Calculated properties

formula  space group  system  method  remark  result
chalcopyrite silver thioaluminate  -  -  r²SCAN  -  bulk elastic modulus 71 GPa
Sc5BiSe4  Immm  (100) surface, 7.8 Å film  HSE06  -  mean density of states in a window of roughly ±0.2 eV centred on E_F 0.362 states/eV per atom
chromium difluoride dioxide  P21/c  S_O center (site 1 of 2), sublattice concentration 1/16  HSE06  doubtful: a label or description may not fit the structure that was computed  theoretical largest energy gap near the Fermi level 2.526 eV; theoretical energy of the lowest unoccupied state relative to the highest occupied state 2.526 eV
MgHfZrPd  P4mm  -  r²SCAN+SOC  -  mean density of states in a window of roughly ±0.2 eV centred on E_F 0.518 states/eV per atom; average band velocity magnitude at E_F 4.780 10⁵ m/s
Ca2Rh  I4/mcm  -  HSE06  -  mean density of states in a window of roughly ±0.2 eV centred on E_F 0.459 states/eV per atom
Lu2S2Te(010) surface  Immm  thickness t = 7.8 Å  LDA  -  CBM depth below vacuum 3.9 eV
SrZnGa2(001) surface  Cmcm  thickness t = 6.7 Å  r²SCAN+SOC  doubtful: it includes the strain energy of another functional's geometry  surface energy per unit area 0.6 J/m2
D024 TiPt3  P63/mmc  Be_Pt center (site 2 of 2), sublattice concentration 1/24  r²SCAN+SOC  -  mean density of states in a window of roughly ±0.4 eV centred on E_F 0.520 states/eV per atom
KAsF6  C2/m  -  r²SCAN+D4  doubtful  harmonic mean of the directional hole effective masses 6.523 m_0
Ga7AlSe5S3  P3m1  neutral S_Se center (site 5 of 5), supercell size: 48 atoms, reference: pure elements  HSE06+D3(BJ)  doubtful: it includes the strain energy of another functional's geometry  energy of formation -0.3 eV
ZnInSn(110) surface  F-43m  thickness t = 18.6 Å  HSE06  doubtful: it includes the strain energy of another functional's geometry  surface energy per unit area 0.4 J/m2
SrSbO2Cl(010) surface  P21/m  thickness t = 12.5 Å  HSE06  -  average nearest-neighbor distance 2.253 angstrom; separation of the film's two opposite outermost atomic planes 10.87 angstrom; minimum distance between any two atoms 1.910 angstrom